DFT results

Task: estimate the r2SCAN ΔSCF on r2SCAN+rVV10 geometries result for a C atom (in C4H13N2OZr; bonded to 3 H and N; one of 4 alike) of the adsorbed product of the step O-Zr(NMe2)3* + H2O → O-Zr(NMe2)2(OH)* + HNMe2 (earlier: Zr(NMe2)4 binds at O-H and loses NMe2 as HNMe2) on OH-terminated m-ZrO2(-111) (4.5 bridging OH nm⁻²) (coverage 0.75 per nm²) (remark: its lab check passed, but had no case like this; the product may have lower forms).
Answer: binding energy Eb of the carbon 1s level with respect to the vacuum level of the surface without adsorbates (calibrated to one measured line) 290.08 eV

Q: What does r2SCAN ΔSCF on r2SCAN+rVV10 geometries give for a C atom (bonded to H, 2 C and Mg; one of 5 alike) of intact adsorbed MgCp2 on Ir(111), with a quarter layer of O in fcc hollows (2×2) (coverage 0.98 per nm²) (remark: its lab check passed, but had no case like this; partly dissociated, with a bond stretched by over 18%)?
A: The Fermi-referenced C 1s XPS binding energy calibrated to a single measured peak is 283.85 eV.

Q: What does PBEsol ΔSCF on r2SCAN+rVV10 geometries give for a C atom (in C6H20HfN3O3Zr; bonded to 3 H and N; one of 6 alike) of the adsorbed product of the step Zr-O-H* + Hf(NMe2)4 → Zr-O-Hf(NMe2)3* + HNMe2 (earlier: ZrCl4 binds at O-H and loses Cl as HCl, then H2O replaces the grafted group's Cl with OH, releasing HCl (three times)) on low-cristobalite SiO2 (101) facet terminated by single silanols at 4.9/nm² (coverage 0.61 per nm²) (remark: its lab check passed, but had no case like this; the product may have lower forms)?
A: The binding energy Eb of the carbon 1s level with respect to the vacuum level of the surface without adsorbates (calibrated to one measured line) is 290.70 eV.

Q: What does PBEsol ΔSCF on r2SCAN+rVV10 geometries give for a C atom (bonded to N and 2 C, and to Ru of the surface; C-N 1.38 Å, C-C 1.42 to 1.46 Å, C-surface Ru 2.19 Å) of intact adsorbed benzotriazole on adsorbate-free Ru (0001) facet (coverage 0.99 per nm²) (remark: its lab check passed, but had no case like this)?
A: The Fermi-referenced C 1s XPS binding energy calibrated to a single measured peak is 285.49 eV.

Task: estimate the HSE06 ΔSCF on r2SCAN+rVV10 geometries result for a C atom (in C2H5; bonded to 3 H and C) of reacted ZnEt2 (split into C2H5Zn (on O) and C2H5 (on In)) on bare a-InGaZnO4 surface (coverage 0.86 per nm²) (remark: its lab check passed, but had no case like this; one small patch, and a learned potential made the glass; other products may be lower).
Answer: binding energy Eb of the carbon 1s level with respect to the vacuum level of the surface without adsorbates (calibrated to one measured line) 290.64 eV

Task: estimate the r2SCAN ΔSCF on r2SCAN+rVV10 geometries result for a C atom (in C4H8O; bonded to 2 H and 2 C; one of 2 alike) of reacted butanal (turned into C4H10NO (with NH2 from the slab, on Si)) on β-Si3N4(0001) with 6.0 NH2 and 6.0 NH per nm² (coverage 0.67 per nm²) (remark: its lab check passed, but had no case like this; other products may be lower).
Answer: binding energy Eb of the carbon 1s level with respect to the vacuum level of the surface without adsorbates (calibrated to one measured line) 289.30 eV

Task: estimate the RPBE ΔSCF on r2SCAN+rVV10 geometries result for a C atom (bonded to 3 H and Si; one of 4 alike) of intact adsorbed SiMe3(NHSiMe3) on clean c-TaN(100) with a distorted structure (coverage 0.65 per nm²) (remark: its lab check passed, but had no case like this; the thin slab distorts; the surface is metastable, as it has a lower form; the slab is probably too thin, so it may be 0.4 eV off; at best metastable, as a reacted form is lower; the hole is probably overscreened in this small cell).
Answer: Fermi-referenced C 1s XPS binding energy calibrated to a single measured peak 285.81 eV

Q: What does PBEsol ΔSCF on r2SCAN+rVV10 geometries give for a C atom (bonded to 3 H and Al) of intact adsorbed AlMe3 on bare RuAl(110) (coverage 1.00 per nm²) (remark: its lab check passed, but had no case like this)?
A: The Fermi-referenced C 1s XPS binding energy calibrated to a single measured peak is 283.27 eV.